DFT results

Task: estimate the HSE06 result for a (110) film of MnPtCuAl (about 11 Å thick, with Cd for the outermost Al).
Answer: DOS within ~0.2 eV of E_F 0.311 states/eV per atom, degree of spin polarisation around E_F -17.88 % and largest local spin magnetic moment μ_spin 4.376 μB

Task: estimate the r2SCAN result for Zn substituting for Ga in AgGa2AsSe2 (I-4m2, no. 119) (1 in 10).
Answer: lattice constant a 3.980 Å, cell parameter along the c axis 18.28 Å, avg. dopant–NN distance (4 neighbors) 2.450 Å and volume change per atom -0.369 %

Q: What does r2SCAN give for La2NiRuO6 (P21/c)?
A: The min. internuclear distance is 1.962 Å.

Task: estimate the BEEF-vdW result for CaMnCl6 (C2, no. 5).
Answer: largest local spin magnetic moment μ_spin 2.899 μB

Task: estimate the PBEsol result for S substituting for P (next to 2 Ga and 2 In) in ordered In0.5Ga0.5P0.5As0.5 (Pmm2, no. 25) (1 in 8) (remark: doubtful).
Answer: ΔE_sub 0.06 eV

Task: estimate the PBEsol result for FeRh4Ni (Pm).
Answer: DOS within ~0.4 eV of E_F 1.371 states/eV per atom, degree of spin polarisation around E_F 8.93 % and largest local spin magnetic moment μ_spin 2.849 μB

Q: What does HSE06 give for a (100) film of WRh2Cu (about 8 Å thick ({110} on the underlying tetragonal axes))?
A: The DOS within ~0.2 eV of E_F is 0.726 states/eV per atom.

Task: estimate the SevenNet-0 (machine-learned potential) result for La3Fe2Sb3O14 (R-3m, no. 166).
Answer: G_Hill 61.82 GPa, Hill-averaged Young's modulus 162.1 GPa, c11 222.9 GPa, c12 96.15 GPa, c13 101.6 GPa and c33 245.8 GPa

Q: What does HSE06 give for a neutral missing Br atom in YTlGeBr6 (P312, no. 149) (27-atom cell, from the pure elements)?
A: The formation energy is 3.09 eV.

Task: estimate the r²SCAN+D3(BJ) result for Zn substituting for Ga (site 2 of 2) in ordered InGaS1.5Se1.5 (R3, no. 146) (12.5% Zn).
Answer: calculated HOMO-LUMO gap 0.000 eV

Q: What does r2SCAN give for Mg substituting for Ag in Au6Ag2Zn3 (C2/m) (1 in 6)?
A: The avg. dopant–NN distance (12 neighbors) is 2.866 Å and the volume change per atom is 0.070 %.

Q: What does rMS-RPBEl give for a (0001) film of Ru2IrO6 (about 8 Å thick ({111} on the underlying cubic axes))?
A: The work function φ is 5.32 eV.

Task: estimate the PBEsol result for Na substituting for Co in cobalt distannide (I4/mcm, no. 140) (1 in 8).
Answer: ΔE_sub 1.41 eV

Q: What does HSE06 give for CsTaP2O8 (C2/m)?
A: The lattice constant a is 8.855 Å, the lattice constant b is 5.232 Å and the cell parameter along the c axis is 9.048 Å.

Task: estimate the PET-MAD-S 1.6+D3(BJ) (machine-learned potential) result for a sheet of ZrTeS4 (C2/m) (2 layers).
Answer: energy of cleavage 0.34 J m-2

Q: What does PBEsol give for Au2Ag3Cu2 (Cmmm, no. 65) (remark: without LO-TO splitting)?
A: The maximum zone-center phonon frequency (no LO-TO splitting) is 241 cm-1.